Computed values

transition-state theory on HSE06-D3(BJ)//r²SCAN+rVV10 predicts that the reaction O-[C2H6ClSi]* + Hf(NMe2)4 → O-Hf(NMe2)3* + [C2H6ClSi]NMe2 (Hf(NMe2)4 = tetrakis(dimethylamido)hafnium) at a full inhibitor layer of dichlorodimethylsilane (bound by SiMe2Cl2 + H* → SiC2H6Cl* + HCl; 3.3 per nm²), less one molecule per cell, on OH-terminated amorphous HfO2 (6.7 OH nm⁻²) (in-plane cell area 1.19 nm², pressure of the gas 10 Pa) (remark: not checked against measurements; an unconfirmed saddle; one patch of a glass that a learned potential made; with estimated vibrations) has a log10[k(250 °C)/s⁻¹] for the adsorbed precursor state reacting of -10.1.

transition-state theory on r²SCAN+rVV10 predicts that MoOCl4 adsorbed on a full inhibitor layer of butanethiol (bound by BuSH → C4H9S* + ½ H2; 6.1 per nm²) on bare W(110) surface (supercell area of 1.48 nm²) (remark: not checked against measurements; each molecule is taken to wait as the bound ion; the adsorbed precursor is ionized, so this holds only at about one per cell; with estimated vibrations) has an activation energy of non-dissociative desorption at 400 °C (Arrhenius) of 1.70 eV, a log10 of the prefactor of molecular desorption in s⁻¹ at 400 °C of 16.6, a 250 °C rate constant for desorption as the intact molecule, as log10(k/s⁻¹) of 0.2, a 400 °C rate constant for desorption as the intact molecule, as log10(k/s⁻¹) of 3.9 and a 550 °C rate constant for desorption as the intact molecule, as log10(k/s⁻¹) of 6.2.

transition-state theory on r²SCAN+rVV10 predicts that the reaction [C2H5S]* + HfCl4 → Cl* + [C2H5S]HfCl3 at a full inhibitor layer of diethyl disulfide (bound by Et2S2 → 2 C2H5S*; 2.7 per nm²) on bare Cu(111) (1.48 nm² cell, gas at 10 Pa) (remark: not checked against measurements; from a constrained structure, not a true saddle; the products lie above the transition state; the separated products may be too high; the top may be a constrained point on the way into the layer; with estimated vibrations) has a common logarithm of the net per-site reaction rate in s⁻¹ at 150 °C, competition from other reactions ignored of -2.4, a common logarithm of the net per-site reaction rate in s⁻¹ at 250 °C, competition from other reactions ignored of -0.8 and a common logarithm of the net per-site reaction rate in s⁻¹ at 350 °C, competition from other reactions ignored of 0.2.

rev-vdW-DF2//r²SCAN+rVV10 gives bis(cyclopentadienyl)dimethylhafnium adsorbed on a full inhibitor layer of bis(dimethylamino)dimethylsilane (bound by SiMe2(NMe2)2 → SiC6H17N2* + ½ H2; 1.9 per nm²) on bare Ru(0001) surface (supercell area of 1.57 nm²) (remark: not checked against measurements) a molecular adsorption energy, E(surface + molecule) − E(surface) − E(molecule) of -0.57 eV.

rev-vdW-DF2//r²SCAN+rVV10 gives bis(ethylcyclopentadienyl)ruthenium adsorbed on a full inhibitor layer of p-toluidine (bound by toluidine → C7H8N* + ½ H2; 5.6 per nm²), less one molecule per cell, on bare TiN(100) (1.78 nm² cell) (remark: not checked against measurements) a molecular adsorption energy, E(surface + molecule) − E(surface) − E(molecule) of -0.65 eV.

transition-state theory on r²SCAN+rVV10 predicts that the reaction Cl* + Hf(NEtMe)4 → NEtMe* + HfCl(NEtMe)3 (Hf(NEtMe)4 = tetrakis(ethylmethylamido)hafnium) on Cl-terminated α-cristobalite SiO2(101) (4.9 Cl/nm²) (in-plane cell area 1.63 nm², pressure of the gas 10 Pa) (remark: this method missed its lab check on sticking probabilities; a lower path may exist) has a common logarithm of the net per-site reaction rate in s⁻¹ at 150 °C, competition from other reactions ignored of -8.2, a common logarithm of the net per-site reaction rate in s⁻¹ at 250 °C, competition from other reactions ignored of -7.5, a common logarithm of the net per-site reaction rate in s⁻¹ at 350 °C, competition from other reactions ignored of -7.0 and a common logarithm of the net per-site reaction rate in s⁻¹ at 450 °C, competition from other reactions ignored of -6.7.